r2SCAN+rVV10 run on a-S50Ge37Se13 (remark: a learned potential made the glass; its conductivities tend to be high) finished: k_min(300 K) in the Cahill-Pohl model = 0.37 W/mK, high-T Cahill-Watson-Pohl minimum thermal conductivity = 0.38 W/mK, longitudinal elastic wave speed = 2.87 km/s, transverse sound velocity = 1.63 km/s
r2SCAN with HSE06's shift run on amorphous Nb49Ta31Zr20 oxide (remark: a learned potential made the glass) finished: calculated optical gap E_opt from Tauc extrapolation = 4.270 eV, refractive index at 633 nm = 2.122
r²SCAN run on a-Al40O60, Eu_Al defect, averaged over sites (remark: the same calculation in HSE06 failed its lab check; a learned potential made the glass) finished: (+/0) donor level above the valence band = 0.01 eV, (0/-) acceptor level above the valence band = 2.83 eV
HSE run on amorphous Si58Al42 oxide (remark: a learned potential made the glass) finished: calculated band gap Eg including band-tail states = 5.762 eV
r2SCAN+rVV10 run on amorphous Si63P25Y12 oxide (remark: a learned potential made the glass) finished: mass per unit volume = 2.662 g/cm3, elastic modulus = 62.434 GPa, mean cationic coordination number ⟨CN⟩ = 4.242, average bond length = 1.710 Å, E_form = -2.892 eV per atom
r2SCAN with HSE06's shift run on amorphous Si49Na31Ge14Al6 oxide (remark: a learned potential made the glass) finished: calculated optical gap E_opt from Tauc extrapolation = 5.366 eV, refractive index at 633 nm = 1.530
r2SCAN+rVV10 run on amorphous Ge26Ga8Te66 (remark: a learned potential made the glass; this method failed its lab check; its conductivities tend to be low) finished: thermal conductivity at 600 K from Allen-Feldman theory = 0.132 W/mK
r2SCAN+rVV10 run on amorphous Al29Ta27Hf25Si19 oxide (remark: a learned potential made the glass; this method failed its lab check; its conductivities tend to be low) finished: thermal conductivity at 600 K from Allen-Feldman theory = 0.850 W/mK
r2SCAN+rVV10 run on a-HfO2-Nb2O5-Al2O3-La2O3 (molar ratio 68.4:15.1:9.2:7.2) (remark: a learned potential made the glass) finished: k_min(300 K) in the Cahill-Pohl model = 0.92 W/mK, high-T Cahill-Watson-Pohl minimum thermal conductivity = 1.0 W/mK, longitudinal elastic wave speed = 4.97 km/s, transverse sound velocity = 2.54 km/s
r2SCAN+rVV10 run on amorphous B60Al40 oxide (remark: a learned potential made the glass) finished: harmonic vibrational heat capacity per unit mass at 100 K = 0.291 J/g·K, harmonic vibrational heat capacity per unit mass at 150 K = 0.458 J/g·K, harmonic vibrational heat capacity per unit mass at 200 K = 0.607 J/g·K, harmonic vibrational heat capacity per unit mass at 250 K = 0.736 J/g·K, harmonic vibrational heat capacity per unit mass at room temperature = 0.846 J/g·K, harmonic vibrational heat capacity per unit mass at 400 K = 1.02 J/g·K
r²SCAN run on a-Si0.6Sr0.26Al0.14O0.65N0.68 (remark: a learned potential made the glass) finished: static relative permittivity = 10.179
r²SCAN run on a-Al2O3-Ta2O5-HfO2 (molar ratio 60.7:26.2:13.1) (remark: a learned potential made the glass) finished: static relative permittivity = 10.062
r2SCAN+rVV10 run on amorphous Hf70Al22Zr8 oxynitride with 30% N (remark: a learned potential made the glass) finished: harmonic vibrational heat capacity per unit mass at 500 K = 0.356 J/g·K, harmonic vibrational heat capacity per unit mass at 600 K = 0.369 J/g·K
r2SCAN+rVV10 run on a-S39Ge37Sb24 (remark: a learned potential made the glass; this method failed its lab check; its conductivities tend to be low) finished: harmonic Allen-Feldman heat conductivity at room temperature = 0.194 W/mK, coefficient of thermal diffusivity at room temperature = 0.132 mm²/s
r2SCAN+rVV10 run on a-Te36Sb33Ge31 (remark: a learned potential made the glass; this method failed its lab check; its conductivities tend to be low) finished: thermal conductivity at 100 K from Allen-Feldman theory = 0.152 W/mK, thermal conductivity at 150 K from Allen-Feldman theory = 0.158 W/mK, thermal conductivity at 200 K from Allen-Feldman theory = 0.161 W/mK, thermal conductivity at 250 K from Allen-Feldman theory = 0.162 W/mK, thermal conductivity at 400 K from Allen-Feldman theory = 0.163 W/mK, thermal conductivity at 500 K from Allen-Feldman theory = 0.164 W/mK
HSE run on a-O66.67Ti33.33, C_O defect (remark: this method failed its lab check; a learned potential made the glass; the carrier often lies away from the defect) finished: site-to-site standard deviation of the ε(0/-1) transition level relative to the valence band maximum = 0.25 eV, site-to-site standard deviation of the ε(-1/-2) transition level relative to the valence band maximum = 0.32 eV
r2SCAN+rVV10 run on a-ZrO2-Y2O3 (molar ratio 93:7) (remark: a learned potential made the glass) finished: electronic dielectric constant = 4.73, static relative permittivity = 24.1
r2SCAN+rVV10 run on a-Se43As27Ge15Te15 (remark: a learned potential made the glass) finished: average BEC of As = 0.94 e, average BEC of Ge = 2.36 e, average BEC of Se = -1.29 e, average BEC of Te = -0.48 e
r2SCAN+rVV10 run on a-As43Te30Ge27 (remark: a learned potential made the glass) finished: volumetric mass density = 5.19 g/cm3
r2SCAN+rVV10 run on a-Ge49S37Se14 (remark: a learned potential made the glass) finished: average BEC of Ge = 2.15 e, average BEC of S = -2.14 e, average BEC of Se = -1.82 e
r2SCAN+rVV10 run on amorphous Si49C40N11 at 2.613 g/cm³ (remark: a learned potential made the glass; the glass is under strong stress) finished: scalar pressure P = -12.5 GPa
r²SCAN run on a-W55P24Si21 (remark: a learned potential made the glass) finished: harmonic vibrational heat capacity per unit mass at 500 K = 0.209 J/g·K, harmonic vibrational heat capacity per unit mass at 600 K = 0.211 J/g·K
r2SCAN+rVV10 run on a-Si0.6C0.4 (ρ = 2.569 g/cm³) (remark: a learned potential made the glass) finished: elastic modulus = 202.646 GPa, average bond length = 2.022 Å, E_form = 0.231 eV per atom, pressure (−Tr(σ)/3) = -8.103 GPa
r2SCAN+rVV10 run on a-H40N11Si49 (ρ = 1.806 g/cm³) (remark: a learned potential made the glass) finished: harmonic vibrational heat capacity per unit mass at 100 K = 0.327 J/g·K, harmonic vibrational heat capacity per unit mass at 150 K = 0.510 J/g·K, harmonic vibrational heat capacity per unit mass at 200 K = 0.669 J/g·K, harmonic vibrational heat capacity per unit mass at 250 K = 0.800 J/g·K, harmonic vibrational heat capacity per unit mass at room temperature = 0.906 J/g·K, harmonic vibrational heat capacity per unit mass at 400 K = 1.06 J/g·K